DFT results

Q: What does rev-vdW-DF2 on r2SCAN+rVV10 geometries give for one N2 molecule in Si4O5N2 with an amorphous structure (at one cell's bottleneck, in a ring of 6 Si, 3 N and 3 O atoms, centred 2.06 Å from the nearest atom of the undisturbed glass, closest contact N to N 2.38 Å) (remark: not checked against measurements; a learned potential made the glass)?
A: The barrier to permeation (highest point of the easiest path through the glass, relative to the free gas) is 2.78 eV and the barrier to diffusion (highest point of the easiest path through the glass, relative to the lowest site) is 2.82 eV.